Task: estimate the HSE06 ΔSCF on r²SCAN+rVV10 geometries result for a C atom (bonded to 3 H and C) of intact adsorbed EtOH on amorphous HfO2 surface at a coverage of 6.7 F atoms per nm² (surface coverage 0.84 nm⁻²) (remark: not checked against measurements; one small patch, and a learned potential made the glass; the surface is metastable, as it has a lower form; a bond of the surface opens).
Answer: C 1s core-level shift relative to C bonded to 3 H and C in gas-phase EtOH 0.13 eV